DFT results

CsCl-type SiCo in Pm-3m, (110) surface, 13.8 Å film by DFT (r2SCAN) (remark: doubtful: it includes the strain energy of another functional's geometry) -> surface energy 1.11 J/m^2
ordered PtGe0.5Si0.5(010) surface in Pmc21, No. 26, slab thickness = 18.3 Å by DFT (LDA) (remark: doubtful: it includes the strain energy of another functional's geometry) -> surface energy 2.08 J/m^2